First-principles data

Task: estimate the ωB97X-D3(BJ) result for the HfHF3···AlH2F product complex formed by gas-phase ligand exchange between HfF4 and AlH3 (in the singlet electronic state).
Answer: Hf-F distance (bond that the reaction breaks) 2.14 Å, Hf-F Mayer bond order (bond that the reaction breaks) 0.43, Al-H distance (bond that the reaction breaks) 4.04 Å, Al-H Mayer bond order (bond that the reaction breaks) 0.00, Hf-H distance (bond that the reaction forms) 1.83 Å and Hf-H Mayer bond order (bond that the reaction forms) 0.99

Task: estimate the ωB97X-D3(BJ) result for gaseous HfF2Cl2⁻ (doublet, anion of: dichlorodifluorohafnium).
Answer: Hf-F distance (center to ligand) 1.956 Å, Hf-Cl distance (center to ligand) 2.454 Å, Cl-Hf-Cl angle 94 degrees, smallest Cl-Hf-F angle 94 degrees, largest Cl-Hf-F angle 148 degrees and F-Hf-F angle 95 degrees

Task: estimate the ωB97X-D3(BJ) result for the gas-phase protolysis HfF4 + CH3OH → Hf(CH3O)F3 + HF.
Answer: Hf-F distance (reacting bond in the first reactant) 1.90 Å, Hf-F Mayer bond order (reacting bond in the first reactant) 0.98, Hirshfeld charge on the Hf in the first reactant 1.07 e, H-O distance (reacting bond in the second reactant) 0.96 Å and H-O Mayer bond order (reacting bond in the second reactant) 0.98

Q: What does ωB97X-D3(BJ) give for gaseous HfF3(OH) (name: trifluoro(hydroxo)hafnium)?
A: The Hf-F distance (center to ligand) is 1.913 Å, the Hf-O distance is 1.907 Å, the F-Hf-F angle is 109 degrees and the F-Hf-O angle is 110 degrees.

Q: What does ωB97X-D3(BJ) give for an intermediate in the gas-phase ligand-exchange reaction HfF4 + TiCl4 → HfClF3 + TiCl3F (singlet, with both the reactant and the product bonds)?
A: The Hf-F distance (bond that the reaction breaks) is 2.20 Å, the Hf-F Mayer bond order (bond that the reaction breaks) is 0.30, the Ti-Cl distance (bond that the reaction breaks) is 2.62 Å, the Ti-Cl Mayer bond order (bond that the reaction breaks) is 0.46, the Hf-Cl distance (bond that the reaction forms) is 2.46 Å and the Hf-Cl Mayer bond order (bond that the reaction forms) is 0.67.